First-principles data

Compound	Case	Theory	Remark	Calculated electronic band gap of the thin slab prior to the step, with surface states included [eV]	Highest occupied level of the slab relative to the vacuum level before reaction [eV]	Slab conduction band minimum (CBM) including surface states, relative to vacuum, before reaction [eV]	Calculated thin-slab band gap including surface states at the transition state [eV]	Calculated thin-slab band gap including surface states with the products adsorbed [eV]
dimerized Si(100)-(2×1) with one terminal Si-F bond per dimer atom	etch step (*Si)2(*SiF)SnF + HF(g) → (*Si)2SnF2 + *SiHF (HF breaking the Sn-Si dimer bond; Sn in place of the reacting Si atom), 1.18 nm² cell	HSE06-D3(BJ)//r²SCAN+rVV10	its k-points omit Γ, so the gap may be too wide	1.83	-7.21	-5.38	1.85	1.87